Calculated properties

B1 YAs by SevenNet-l3i5 (machine-learned potential) → G_Hill 39.85 GPa, E_Hill 101.8 GPa, elastic stiffness constant C11 161.5 GPa, elastic stiffness constant C12 33.10 GPa, elastic stiffness constant C44 28.68 GPa
Au₂PdIn in Pmmm by PET-OMat-S (machine-learned potential) → G_Hill 25.72 GPa, E_Hill 72.14 GPa, Poisson's ratio (Voigt–Reuss–Hill average) 0.402, aggregate compressional wave velocity V_P 3.329 km/s, S-wave velocity of the polycrystalline material 1.346 km/s, elastic-constant Debye temperature T_D 173.2 K
Ti₃NiPd₂Ge₃ in Amm2 by MACE-MPA-0 (machine-learned potential) → G_Hill 65.25 GPa, E_Hill 170.4 GPa
Mg₄SnSiO₈ in P2/m by rigid-ion Morse (force field) → G_Hill 76.13 GPa, E_Hill 196.6 GPa, Poisson's ratio (Voigt–Reuss–Hill average) 0.291, aggregate compressional wave velocity V_P 7.758 km/s, S-wave velocity of the polycrystalline material 4.210 km/s, elastic-constant Debye temperature T_D 643.3 K